{"formula": "CuGaSTe", "sg": "Cc, No. 9", "xc": "AM05", "average electron effective mass [m₀]": 0.09}
{"formula": "C2N2S2Se", "sg": "Pnma, No. 62", "case": "P = 1 GPa", "xc": "LDA", "average electron effective mass [m₀]": 0.66}
{"formula": "Pb2Hf2ZrO8", "sg": "C2/m, No. 12", "case": "P = 20 GPa", "xc": "r2SCAN", "remark": "doubtful", "average electron effective mass [m₀]": 1.17}
{"formula": "CoGa2SSe3", "sg": "P1, No. 1", "xc": "PBEsol", "remark": "not the ground state; doubtful: the gap is so narrow that the bands may be inverted", "average electron effective mass [m₀]": 1.21}
{"formula": "CsKIn2F6", "sg": "R3, No. 146", "case": "(10-10) biaxial strain, ε = +2.4%", "xc": "r2SCAN", "remark": "doubtful", "average electron effective mass [m₀]": 0.81}
{"formula": "F", "sg": "Fmmm", "case": "at 2 GPa", "xc": "LDA", "average electron effective mass [m₀]": 0.88}
{"formula": "Pb7SSe4Te2", "sg": "R-3m, No. 166", "case": "uniaxial strain ε = +1.6% along [11-20]", "xc": "PBEsol", "remark": "doubtful: the gap is so narrow that the bands may be inverted", "average electron effective mass [m₀]": 0.12}
{"formula": "PbZn2O3", "sg": "Immm", "xc": "TASK", "average electron effective mass [m₀]": 0.83}
{"formula": "tetragonal CaTiO3 perovskite", "xc": "HSE06", "remark": "doubtful", "average electron effective mass [m₀]": 0.77}
{"formula": "LiH3O2", "sg": "C2/m", "case": "-0.75% biaxial strain in the (001) plane", "xc": "rev-vdW-DF2", "average electron effective mass [m₀]": 0.56}
{"formula": "Al5Ga3N8", "sg": "C222, No. 21", "xc": "HSE06", "average electron effective mass [m₀]": 0.33}
{"formula": "CuAgCdSiSe2Te2", "sg": "C2, No. 5", "case": "cell parameters taken from CuAgZnSiSe2Te2", "xc": "PBEsol", "remark": "doubtful: the gap is so narrow that the bands may be inverted", "average electron effective mass [m₀]": 0.06}
{"formula": "Sc3InGa2N6", "sg": "Amm2", "xc": "r2SCAN", "remark": "doubtful", "average electron effective mass [m₀]": 0.38}
{"formula": "CuSnGeO5", "sg": "C2/c, No. 15", "xc": "vdW-DF-cx", "remark": "doubtful: the gap is so narrow that the bands may be inverted", "average electron effective mass [m₀]": 1.34}
{"formula": "SiCl3", "sg": "R-3, No. 148", "case": "strained +1.5% in shear between [1-100] and [11-20]", "xc": "r²SCAN+D3(BJ)", "remark": "doubtful", "average electron effective mass [m₀]": 1.43}
{"formula": "SrLa2ZrO6", "sg": "R-3, No. 148", "xc": "PBEsol", "average electron effective mass [m₀]": 0.54}
{"formula": "InAlSbAs", "sg": "P3m1", "xc": "SCAN", "remark": "doubtful: the gap is so narrow that the bands may be inverted", "average electron effective mass [m₀]": 0.04}
{"formula": "Au2HgSiS3Se", "sg": "Cm", "case": "on the lattice of Ag2HgSiS3Se", "xc": "PBEsol", "remark": "doubtful", "average electron effective mass [m₀]": 0.31}
{"formula": "YCuSTe", "sg": "P21/c, No. 14", "case": "strained +1.5% in shear between [010] and [100]", "xc": "HSE06", "average electron effective mass [m₀]": 0.50}
{"formula": "Cu6TaVTe8", "sg": "P-4m2, No. 115", "xc": "HSE06", "average electron effective mass [m₀]": 1.63}
{"formula": "Al7P4Sb3", "sg": "R3, No. 146", "xc": "SG4", "average electron effective mass [m₀]": 0.30}
{"formula": "BaZrN2", "sg": "P4/nmm, No. 129", "case": "uniaxial strain ε = +1.5% along [001]", "xc": "HSE06", "average electron effective mass [m₀]": 0.33}
{"formula": "HgPb4SSe4", "sg": "R3m, No. 160", "xc": "LDA", "average electron effective mass [m₀]": 0.13}
{"formula": "PbAgAsS4", "sg": "I-4", "xc": "r2SCAN", "average electron effective mass [m₀]": 2.51}
{"formula": "CaBi2O6", "sg": "P-31m, No. 162", "case": "(10-10) biaxial strain, ε = -1%", "xc": "HSE06", "average electron effective mass [m₀]": 0.37}
{"formula": "cubic BaZrO3", "sg": "Pm-3m", "case": "-3% biaxial strain in the (110) plane, other dimensions held", "xc": "HISS", "average electron effective mass [m₀]": 0.46}
{"formula": "Na2SeO4", "sg": "Cmcm, No. 63", "case": "uniaxial strain ε = +1.5% along [010]", "xc": "PBEsol", "average electron effective mass [m₀]": 0.55}
{"formula": "BaMg2Hg3O6", "sg": "C2/m, No. 12", "xc": "HSE06", "remark": "doubtful", "average electron effective mass [m₀]": 0.66}
{"formula": "MgZnSe2", "sg": "R3m, No. 160", "xc": "TASK", "average electron effective mass [m₀]": 0.21}
{"formula": "ScInTa2O8", "sg": "P2, No. 3", "xc": "r2SCAN", "average electron effective mass [m₀]": 1.39}
{"formula": "C14H8Te2", "sg": "P21/c", "xc": "LDA", "average electron effective mass [m₀]": 1.80}
{"formula": "C4H8N10O8", "sg": "P-1, No. 2", "case": "(001) biaxial strain, ε = -3%", "xc": "r2SCAN", "remark": "doubtful", "average electron effective mass [m₀]": 4.94}